DFT-PBEsol run on SrTl (Pm-3m), biaxially strained by +2.4% in the (001) plane, cell otherwise fixed finished: electronic DOS in a window of about ±0.2 eV centered on the Fermi energy = 0.588 states/eV per atom, average Fermi velocity = 7.676 10⁵ m/s, energy difference ΔE with respect to the unstrained lattice = 7.836 meV atom⁻¹, mean biaxial stress (tension positive) = 1.528 GPa
DFT (LDA) run on MnFe2Ni5 (C222), +3% biaxial strain parallel to (001) finished: electronic DOS in a window of about ±0.2 eV centered on the Fermi energy = 1.024 states/eV per atom, spin polarization P close to the Fermi level = -38.84 %, max. atomic spin moment m_s = 2.837 Bohr magnetons
DFT (r2SCAN) run on NbWC (P4/nmm) finished: electronic DOS in a window of about ±0.2 eV centered on the Fermi energy = 0.449 states/eV per atom
r2SCAN+rVV10 run on TiPtSe4 (P2/m), at p = 8 GPa (remark: doubtful) finished: electronic DOS in a window of about ±0.2 eV centered on the Fermi energy = 0.178 states/eV per atom
DFT (LDA) run on SiCoGe (P-62m) finished: electronic DOS in a window of about ±0.2 eV centered on the Fermi energy = 0.701 states/eV per atom
DFT-PBEsol run on tungsten disulfide, sheet finished: electronic DOS in a window of about ±0.2 eV centered on the Fermi energy = 0.239 states/eV per atom
revPBE run on Ba2CaOsO6 (Fm-3m), +2.25% biaxial strain in the (111) plane finished: electronic DOS in a window of about ±0.2 eV centered on the Fermi energy = 0.464 states/eV per atom, spin polarization P close to the Fermi level = 90.06 %, max. atomic spin moment m_s = 0.845 Bohr magnetons, energy difference ΔE with respect to the unstrained lattice = 8.113 meV atom⁻¹, mean biaxial stress (tension positive) = 3.631 GPa
DFT-PBEsol run on Ge2PbC3, sheet, +1.2% biaxial strain in its plane finished: electronic DOS in a window of about ±0.2 eV centered on the Fermi energy = 0.165 states/eV per atom, energy difference ΔE with respect to the unstrained lattice = 3.949 meV atom⁻¹, mean in-plane stress (σ_xx + σ_yy)/2 (negative in compression) = 4.156 N/m